Q: What does hybrid DFT (HSE06) give for F on O's site next to N on O's site in alpha-Al2O3 (space group R-3c) (charge -1, spin 1/2, about C1 symmetry, nucleus: O with 4 Al at 1.84 to 2.09 Å, 2.09 Å from the atom with the most spin) (remark: this charge is never the stable one)?
A: The ¹⁷O isotropic hyperfine coupling constant is -62.2 MHz, the ¹⁷O anisotropic HFCC A_aniso (A∥ = A_iso + 2A_aniso) is -3.97 MHz, the ¹⁷O quadrupole coupling constant is 2.55 MHz, the EFG asymmetry (Vxx − Vyy)/Vzz is 0.50, the Voronoi atomic spin population ρ is 0.036 electrons and the net s-electron spin within the atom's projector augmented-wave sphere is 0.006 electrons.

Task: estimate the r2SCAN with a full core hole result for an O atom (neighbours Ga at 1.83 Å (which has 4 O), Zn at 1.95 Å (4 O), Zn at 2.04 Å (4 O), Zn at 2.10 Å (5 O)) in amorphous Ga-Zn-O with Ga:Zn = 1:5 (quenched structure 2, no defects, broadening of 1 eV, energy axis shifted so the ZnO peak matches experiment) (remark: such values missed their lab check; a learned potential made the glass).
Answer: O K-edge onset energy (σ = 0.25 Mb) 532.41 eV, O K-edge absorption centroid position in the 528–548 eV window 539.03 eV, O K-edge NEXAFS peak position (1st of 4) 535.1 eV, photon energy of O K-edge absorption peak 2 of 4 537.2 eV, photon energy at the 3rd of 4 O K-edge absorption maxima 542.5 eV and energy of the 4th of 4 peaks in the oxygen K-edge X-ray absorption spectrum 546.1 eV

Q: What does r2SCAN+rVV10 give for a surface O atom (bonded to Si, and to Al of the adsorbate; 0.7 Å below the adsorbate-free surface's top heavy atom; one of 2 alike) beside the adsorbed product of the step O-H* + (O)2AlMe* → (O)3Al* + CH4 (earlier: AlMe3 monomer binds at O-H and loses Me as CH4, then the grafted group loses Me as CH4 to another O-H) on amorphous SiO2 surface at a coverage of 4.1 OH per nm² (coverage = 0.69/nm2) (remark: one small patch, and a learned potential made the glass; the surface is metastable, as it has a lower form; the product may have lower forms)?
A: The d(O–Si) is 1.64 angstrom and the O–Al(ads) bond length is 1.73 angstrom.

Task: estimate the r2SCAN on HSE06 geometries result for the F_O–Si_Ge pair in α-quartz GeO2 (charge 0, spin 1/2, about C1 symmetry, nucleus: F with 1 Si at 1.60 Å, part of the defect, 2.54 Å from the atom with the most spin) (remark: this charge is never the stable one).
Answer: Voronoi atomic spin population ρ 0.090 electrons

Task: estimate the DFT (r2SCAN) result for the B–vacancy complex in Au (space group Fm-3m) (vacancy creation plus B insertion beside 5 Au, B2H6 dissociating to supply B and give off H2) (remark: not checked against measurements).
Answer: heat of solution without zero-point correction 2.28 eV and solution energy E_sol including zero-point energy 1.92 eV

Task: estimate the hybrid DFT (HSE06) result for Li on Al's site in luzonite Ga3AlAs4 (space group P-43m) (an ordered alloy) (remark: a further charge may be stable).
Answer: upper limit of the stable charge-state range 0.00 e and lowest stable charge state -2 e

Q: What does HISS give for interstitial Si near the interface of SiO2 on Si(001) (model 3) (interface 1, 0.2 Å inside the a-SiO2, the +2 charge state binding to 2 O and 2 Si, the 0 state to 1 O and 2 Si) (remark: one site in one model; the defect moves or rebonds away from this site; its depth differs with its charge; the same calculation in HSE06 missed its lab check)?
A: The U_eff (q = +1) is 0.92 eV.

Q: What does PBEsol on HSE06 geometries give for a Cr_Ga center in GaN (charge -1, spin 2, about C3v symmetry, nucleus: Ga with 4 N at 1.89 to 1.96 Å, 3.2 Å from the atom with the most spin, mean of 6 alike)?
A: The ⁶⁹Ga quadrupolar coupling constant CQ is -12.6 MHz and the Voronoi atomic spin population ρ is 0.022 electrons.

Q: What does DFT (r2SCAN) give for the V_Al–Ar complex in Ni2Al3 (space group P-3m1) (lowest of the distinct Al sites, coordination of Ar: 5 Al + 2 Ni, host Ni atoms moved off lattice positions)?
A: The Bader charge on Ar is -0.21 e and the Bader atomic volume of argon is 19.1 Å3.

Task: estimate the RPBE//rev-vdW-DF2 result for the reaction SiH3CH3* → CH3* + SiH3* on Si-terminated PtSi(011) (axes b < a < c) precovered with 4.4 PF3 per nm² (lateral cell area: 1.58 nm²) (remark: the layer rearranges into a lower form than its reference; an adsorbed state may be short-lived; counts from the reactant's rearranged layer; the search may have missed a lower arrangement of the layer).
Answer: reverse reaction barrier with respect to separately adsorbed products 2.33 eV

Q: What does PBEsol ΔSCF on r2SCAN+rVV10 geometries give for a surface Co atom (bonded to 9 Co, and to Al of the adsorbate; level with the adsorbate-free surface's top heavy atom; one of 3 alike) beside reacted AlHMe2 (split into CH3Al (on Co), H (on Co) and CH3 (on Co)) on clean Co(0001) (coverage = 1.19/nm2) (remark: its lab check passed, but had no case like this; its calibration, in a metal, may not carry over; other products may be lower; about the mean of a spin-split line)?
A: The binding energy of the Co 2p3/2 photoemission line (zero at the Fermi level, calibrated using one measured line) is 778.22 eV.

Q: What does r2SCAN on r2SCAN+rVV10 geometries give for a surface Al atom (bonded to 9 Al, and to Zr of the adsorbate; 0.2 Å above the adsorbate-free surface's top heavy atom) beside intact adsorbed ZrCp(NMe2)3 on bare Al(111) (coverage 0.91 per nm²) (remark: partly dissociated, with a bond stretched by over 18%)?
A: The initial-state Bader charge of Al (no core hole) is -0.20 e and the QTAIM charge of Al in the presence of the core hole, including the hole's charge is -1.54 e.

Task: estimate the rev-vdW-DF2 result for the band of the Hf-O stretch of OH bonded to two Hf (mixed with the bend of OH bonded to two Hf; one mode per cell) at the reacting site after the step (O)2HfCl2* + H2O → (O)2HfCl(OH)* + HCl (earlier: HfCl4 binds at O-H and loses Cl as HCl, then the grafted group loses Cl as HCl to another O-H) on hydroxylated m-HfO2(-111) with 2.3 terminal and 2.3 bridging OH groups per nm² (A_cell = 1.3 nm²) (remark: not checked against measurements; the product may have lower forms).
Answer: IIR per cell (E ⊥ surface) 63 km/mol

Task: estimate the PBE0-D3(BJ)/SMD//B3LYP-D4 result for the aqueous cleavage of the Al-O bond of AlCl2(H2O)-OAl(OH)2(H2O) (a cluster model of Al2O3) by H3PO4 (3 further explicit waters, etchant at 1 mol/L, a path on which the metal first binds the new group) (remark: this method missed its lab check; the metal has fewer neighbors than in many solids, so may react far more easily than its film; the metal may hold too few waters; ωB97M-V's barriers on metals are below measured ones; forms with a further bridge, which can be much lower, were left out).
Answer: activation free energy at 25 °C (largest rise from the reactants or any earlier minimum) 36.0 kJ mol⁻¹ and base-10 logarithm of the per-bond Eyring rate in s⁻¹ at 25 °C and an etchant concentration of 1 mol L⁻¹ 6.5

Task: estimate the TASK on r2SCAN geometries result for 4H-SiC:Mg (P63mc, [Mg] = 3.0×10²¹ cm⁻³, 6.25% of C sites) (periodic array of neutral dopants, site beside 4 Si (quasi-cubic), at the undoped r2SCAN lattice, site symmetry 1, no spin-orbit coupling) (remark: not checked against measurements; the structure may be peculiar to so small a cell; another form is close in energy, and other methods may prefer it; the conduction band edge is ill-defined).
Answer: doping-induced energy shift of the fourth-lowest CBM-derived level 0.231 eV, spectral weight of the fourth-lowest level into which the conduction band edge splits 10 %, shift on doping of the fifth-lowest level into which the conduction band edge splits 0.347 eV, spectral weight of the fifth-lowest level into which the conduction band edge splits 13 %, shift on doping of the sixth-lowest level into which the conduction band edge splits 0.619 eV and spectral weight of the sixth-lowest level into which the conduction band edge splits 8.0 %

Q: What does DFT (r2SCAN) give for an O atom (bonded to 2 In and 2 Zn; 3.98 Å from the defect) at an O vacancy with one H 2.5 Å away (charge -1; as H on metal; the missing O was bonded to 2 In, 1 Ga and 1 Zn; the metals nearest to the vacant site are In at 1.8 Å, In at 1.9 Å, In at 2.7 Å, In at 3.3 Å and Ga at 3.6 Å) in a-InGaZnO (In:Ga:Zn = 5:1:3) (remark: not checked against measurements; a learned potential made the glass; it may ionize in a larger cell; metals trap two of the electrons, and in HSE06 such forms are almost never as stable as charge +1; without the cell's charged background, about 0.2 eV higher per unit of positive charge; with the core hole its sign may differ)?
A: The initial-state chemical shift of the O 1s binding energy from its mean in the defect-free film is 0.07 eV and the initial-state O 1s core-level shift (CLS) from the same atom's binding energy in the pristine structure is -0.29 eV.

Q: What does r2SCAN+rVV10 give for the ligand transfer F* + AlCl(CH3)2 → Cl* + AlF(CH3)2, which hands Cl to a top In atom (originally bonded to 3 O and 3 F) on In2O3(111) (bixbyite, Ia-3, fluorinated surface, 3.4 F/nm²) (A = 1.78 nm² per surface cell)?
A: The ΔE_ZPE for the reaction, from isolated reactants to isolated products is 0.01 eV.

Task: estimate the B3LYP-D4/C-PCM result for the third transition state in the aqueous cleavage of the Si-O bond of Si(OH)3-OH by water (helped by HF) (3 further explicit waters, etchant at 1 mol/L, associative path; at this point: H transfer).
Answer: distance between the central Si and the leaving O 1.818 angstrom and imaginary-mode frequency νi (magnitude) 362 cm⁻¹

Q: What does DFT (r2SCAN) give for a Ga atom (bonded to 5 O; 3.96 Å from the defect) at an O vacancy (charge 0; the missing O was bonded to 4 Zn; nearest metals Zn at 1.8 Å, Zn at 1.8 Å, Zn at 1.9 Å, Zn at 3.0 Å and Ga at 3.3 Å) in amorphous Ga-Zn oxide (Ga:Zn = 1:1) (remark: not checked against measurements; a learned potential made the glass; with the core hole its sign may differ)?
A: The initial-state chemical shift of the Ga 1s binding energy from its mean in the defect-free film is 0.24 eV and the initial-state Ga 1s core-level shift (CLS) from the same atom's binding energy in the pristine structure is 0.07 eV.

Q: What does DFT-PBEsol give for the band of the rock of NH2 bonded to Si (the highest in wavenumber of 3 such; one mode per cell) at the reacting site before the step N-H* + N-Hf(NH2)3* → (N)2Hf(NH2)2* + NH3 (earlier: HfCl4 binds at N-H and loses Cl as HCl, then NH3 replaces the grafted group's Cl with NH2, releasing HCl (three times)) on β-phase Si3N4 (0001) surface with areal densities of 6.0 NH2/nm² and 6.0 NH/nm² (A_cell = 1.5 nm²) (remark: such values missed their lab check in r2SCAN+rVV10)?
A: The harmonic wavenumber is 966 cm⁻¹.

Q: What does hybrid DFT (HSE06) give for the O_P–Te_P pair in GaP (charge +1, spin 1/2, about C1 symmetry, nucleus: P with 4 Ga at 2.34 to 2.36 Å, 2.36 Å from the atom with the most spin) (remark: this charge is never the stable one; the isotropic part lacks core polarization)?
A: The smallest-magnitude principal value of the ³¹P hyperfine tensor is 61.6 MHz, the ³¹P principal hyperfine coupling constant (intermediate in magnitude) is 65.1 MHz and the ³¹P principal hyperfine coupling constant (largest in magnitude) is 103 MHz.

Task: estimate the HSE06 on r2SCAN geometries result for a Ga atom (bonded to 4 O at 1.84 to 1.88 Å) (the higher in coupling of 2 such) in amorphous In-Ga-O with In:Ga = 1:2 (defect-free quenched configuration #8) (remark: such values missed their lab check; a learned potential made the glass).
Answer: ⁷¹Ga quadrupole coupling C_Q (eQV_zz/h) 7.7 MHz

Q: What does DD-RSH-CAM give for Fe on Al's site in Al7BN8 (space group Cm) (an ordered alloy, on the 4b site with 4 N neighbours at a mean 1.90 Å) (remark: less sure for a partly filled d or f shell; this method missed its lab check)?
A: The (+2/0) transition level above the valence band is 0.66 eV, the (+2/0) transition level below the conduction band is 5.23 eV, the (0/−1) acceptor level above the valence band is 3.75 eV and the (0/−1) acceptor level below the conduction band is 2.14 eV.

Q: What does DFT (r2SCAN) give for an O atom (bonded to 2 Ga and 1 Zn at 1.81 to 1.98 Å) in a-InGaZnO (In:Ga:Zn = 2:1:2) (defect-free quenched configuration #5) (remark: such values missed their lab check; a learned potential made the glass; the sign means little, as η is near 1)?
A: The nuclear quadrupole coupling constant C_Q of ¹⁷O is -4.53 MHz and the electric-field-gradient (EFG) asymmetry η is 0.95.